* diamond cubic Si, pair made of a substitutional C impurity and a substitutional Sb impurity, charge -1, atom: Sb with 3 Si at 2.56 to 2.57 Å and 1 C at 2.94 Å, part of the defect: HSE06 ΔSCF on r2SCAN geometries (remark: such values missed their lab check, which had only other elements; one k-point can split like atoms by about 0.3 eV) Sb 3d core-level binding energy shift relative to substitutional Sb on the Si site in charge state +1 -1.49 eV
* amorphous Al₂O₃/amorphous SiO₂ heterostructure, Al atom (bonded to 4 O at 1.74 to 1.82 Å; 4.7 Å from the defect's centre; 1.9 Å into the amorphous Al2O3 from the interface) at interstitial H (charge +1; 1.9 Å into the amorphous SiO2 from the interface) in a stack: HSE06 ΔSCF (remark: atoms' shifts narrowly missed their lab check; one small model of the interface; the frozen core made Al's shifts 12% off in test molecules) Al 2p binding energy shift relative to the average inside the defect-free amorphous Al₂O₃ 0.69 eV
* a single Pd adatom on Mo(110): r2SCAN+rVV10 (remark: this method missed its lab check on barriers) hopping diffusion barrier E_hop along the lowest-barrier direction 0.453 eV
* amorphous SiCN:H dielectric whose H atomic fraction is 21% (represented by Si₄₆N₃₂C₂₆H₂₈), one He atom, transition state of the bottleneck hop in one glass model, through a ring of 9 Si, 4 C and 5 N, centred 1.49 Å from the closest atom of the undistorted host, tightest contact 1.72 Å from guest He to host H: r2SCAN+rVV10 (remark: the glass is a bond-switching model) rigid-host harmonic ω_max of the guest 510 cm⁻¹, 2nd highest harmonic vibrational wavenumber of the guest in the rigid glass 440 cm⁻¹
* β-Ga₂O₃ (space group C2/m, No. 12), Ni incorporated on the Ga sublattice, Ga site, CN = 6 (O), d_avg = 2.00 Å, M = 1 μB (q = 0), 2 μB (q = -1): DD-r2SCAN (remark: the host also self-traps holes; such barriers missed their lab check, and real ones can be far lower) Marcus-theory energy barrier to hole capture, initial charge -1 0.15 eV
* TaSi₂ (space group P6₂22, No. 180), interstitial F diffusion, along the axis of minimum mobility, little anisotropy: RPBE + harmonic transition-state theory on rescaled r2SCAN geometries and vibrations (remark: not checked against measurements; most of the impurity would be trapped at vacancies, so a measured diffusivity would be lower) log₁₀[D(100 °C)/(m² s⁻¹)] -13.6, log₁₀[D(400 °C)/(m² s⁻¹)] -10.5, log₁₀[D(800 °C)/(m² s⁻¹)] -9.1, diffusion Ea (local Arrhenius slope, 400 °C) 0.51 eV, log₁₀[D₀/(m² s⁻¹)] at 400 °C -6.6
* hydroxylated (0001) slab of wurtzite ZnO (bridging OH: 5.6 nm⁻²), C atom (in C2H5O; bonded to 3 H and C) of reacted EtOH (split into C2H5O (on Zn) and H (on O)), surface coverage 0.92 nm⁻²: r2SCAN ΔSCF on r2SCAN+rVV10 geometries (remark: not checked against measurements; the slab has an unscreened polarization field; other products may be lower) core-level C 1s binding-energy shift (relative to C bonded to 3 H and C in gaseous EtOH) -2.48 eV, initial-state part of the C 1s shift (relative to C bonded to 3 H and C in gaseous EtOH) -0.94 eV, final-state (screening) part of the C 1s shift (relative to C bonded to 3 H and C in gaseous EtOH) -1.54 eV
* O(2×2)/Ru(0001) surface with hcp-site O at 1/4 ML coverage, C atom (bonded to H, 2 C and Ru; C-C 1.42 to 1.51 Å, C-Ru 2.21 Å; one of 3 alike) of intact adsorbed (benzene)(1,3-cyclohexadiene)ruthenium, surface coverage 0.99 nm⁻²: r2SCAN ΔSCF on r2SCAN+rVV10 geometries (remark: not checked against measurements; the hole is probably overscreened in this small cell) core-level C 1s binding-energy shift (relative to C bonded to H, 2 C and Ru in gaseous Ru(C6H6)(chd), 1.43, 1.52 and 2.16 Å from its heavy neighbours, after adding the adsorbate-free surface's work function) 0.01 eV, final-state (screening) part of the C 1s shift (relative to C bonded to H, 2 C and Ru in gaseous Ru(C6H6)(chd), 1.43, 1.52 and 2.16 Å from its heavy neighbours, after adding the adsorbate-free surface's work function) -1.47 eV
* amorphous Ga-Zn-O with Ga:Zn = 1:2, Ga atom (bonded to 4 O; 3.41 Å from the defect) at interstitial H (charge -1; as H on metal; nearest metals Zn at 1.6 Å, Zn at 1.8 Å, Zn at 2.8 Å, Zn at 3.2 Å and Ga at 3.3 Å): r²SCAN (remark: such values missed their lab check; a learned potential made the glass; usually not the lowest form at this charge; includes a lasting rearrangement of the glass) nuclear quadrupole coupling constant C_Q of ⁷¹Ga -9.6 MHz, quadrupolar asymmetry parameter ηQ 0.22
* amorphous phase of In-Ga-Zn-O with 1:1:2 cation stoichiometry, O atom (bonded to 3 In at 2.04 to 2.09 Å), defect-free, melt-quenched sample 5: LAK on r2SCAN geometries (remark: such values missed their lab check; a learned potential made the glass) C_Q (e²qQ/h) of ¹⁷O 5.65 MHz
* pristine surface of amorphous InGaZnO₄, surface O atom (bonded to Ga, and to Si of the adsorbate; 0.2 Å above the adsorbate-free surface's top heavy atom) beside reacted SiH4 (split into SiH3 (on O) and H (on Ga)), surface coverage 0.86 nm⁻²: PBEsol ΔSCF on r2SCAN+rVV10 geometries (remark: its lab check passed, but had no case like this; one small patch, and a learned potential made the glass; other products may be lower) O 1s XPS peak position on a binding-energy scale zeroed at the adsorbate-free surface's vacuum level and calibrated with one measured line 536.47 eV, O 1s BE shift from the substrate signal 0.38 eV
* gaseous SiH3(NEtMe)⁺, doublet, cation of: (ethylmethylamino)silane: ωB97X-D3(BJ) r(Si-H) (center to ligand) 1.472 Å, r(Si-N) 1.833 Å, smallest angle between two Si–H bonds at the same Si atom 113 degrees, maximum H-Si-H angle 115 degrees, H-Si-N bond angle (min.) 103 degrees, max. bond angle H-Si-N 105 degrees